Simulation summary

Within PBEsol ΔSCF on r2SCAN geometries, antimony on the cadmium site in zinc-blende CdTe (No. 216) (charge +1, atom: Te with 3 Cd at 2.89 Å and 1 Sb at 2.97 Å, 3.0 Å from the defect) (remark: such values missed their lab check, which had only other elements) is found to have a Te 3d core-level shift (CLS) referenced to the ideal bulk crystal of 0.30 eV.